With ωB97M-V/C-PCM//B3LYP-D4, we obtain for the aqueous cleavage of the Mo-O bond of MoO2(OH)-OMoO2OH (a cluster model of MoO3) by acid hydrolysis with H3O⁺ (1 further explicit water, etchant at 1 mol/L, hydrolysis) (remark: this method missed its lab check; in ωB97M-V/SMD it lies below a neighboring minimum, so is no barrier from that side; includes the metal's uptake of water; the metal may hold too few waters; with so few waters the separated reactants lie too high, so the etchant seems too reactive; forms with a further bridge, which can be much lower, were left out) a Gibbs energy of the transition state relative to the separated reactants (Mo-O breaks and H transfer, 25 °C) of 52.5 kJ/mol.

With rev-vdW-DF2, we obtain for an ordered monolayer of the carboxylic acid C9H18O2 (R-COOH → RCOO* + H*, R = octyl, H* on a surface anion) on bare rutile SnO2(110) (remark: this kind of calculation missed its lab check; sensitive to the slab's thickness; at one density or more, not every molecule is bonded to the surface; at one density or more, protons moved, so the layer isn't quite the equation's product) a packing density with the lowest energy per molecule (out of 2.33, 3.11 and 4.66) of 2.33 molecules/nm².

With HSE06 on r2SCAN geometries, we obtain for the recoil ejection of HfF3 from the surface of rearranged form of fluorinated monoclinic HfO2(-111), with F, then modified (O replaced by 2 F: 0.8 per nm²) (1.31 nm² cell, 0 K, initial velocity along the outward normal given to the whole HfF3 unit, which is anchored by 3 Hf-F bonds and whose Hf sits 1.07 Å below the top atom) (remark: not checked against measurements) a frozen-atom removal energy (to take neutral HfF3 far away with every atom frozen) of 9.51 eV.

Calculations on the decomposition of surface-bound CH3CH2I to surface-bound CH3CHI and H on Rh(111) with 3.0 coadsorbed CH2CHCH2 per nm² (1.01 nm² surface supercell) with harmonic transition-state theory on RPBE//rev-vdW-DF2 (remark: the barrier may be too high, as the path starts above the reactants' lowest state; the reactant is unbound in this method, so this means little) yield a log10 of the forward rate constant in s⁻¹ (200 °C) of -2.1, a log10 of the forward rate constant in s⁻¹ (300 °C) of 0.4 and a log10 of the forward rate constant in s⁻¹ (400 °C) of 2.1.